Simulation summary

PET-OMAD, quasi-harmonic to first order (on a structure that the potential relaxed and DFT didn't) predicts that Y3Tc5NiSi6 in No. 22 has a MLIP-predicted CLTE at room temperature, averaged over the three axes of 8.3 10⁻⁶/K, an average linear CTE (300–1000 K, MLIP) of 9.0 10⁻⁶/K, an average Grüneisen parameter at room temperature from a machine-learning potential of 1.57, a MLIP-predicted coefficient of thermal expansion αa at room temperature of 10.5 10⁻⁶/K, a linear thermal expansivity parallel to b at room temperature (machine-learned force field) of 9.6 10⁻⁶/K and an axial thermal expansivity (1/c)(dc/dT) at room temperature from an ML potential of 4.8 10⁻⁶/K.